[r2SCAN+rVV10] amorphous HfO2 with a surface fluorine density of 6.7 nm⁻², surface F atom (bonded to Hf; accepting an H bond from Br; 1.5 Å below the adsorbate-free surface's top heavy atom) beside intact adsorbed HBr, at a coverage of 0.84/nm² (remark: one small patch, and a learned potential made the glass; the surface is metastable, as it has a lower form; at best metastable, as a reacted form is lower; a bond of the surface opens): d(F–Hf) = 2.04 angstrom, H···A distance as acceptor A in Br–H···A = 1.30 angstrom